Computed values

DFT-PBEsol predicts that orthorhombic titanium disilicide (TiSi2) in Fddd (C54 structure, axes b < a < c, in compression along [001], other stresses relaxed) (remark: not checked against measurements; in r2SCAN an instability sets in before the peak) has an ideal strength in compression (first peak of true stress vs. strain) of 85.1 GPa and an engineering compressive strain at the ideal compressive strength of 16.6 %.